First-principles data

1. CdAlSbTe (R3m), neutral Al vacancy, Al-rich: r2SCAN+rVV10 energy of formation 3.26 eV
2. Mn2Al13 (P-1), neutral Mn vacancy, Mn-rich: DFT (r2SCAN) energy of formation 1.68 eV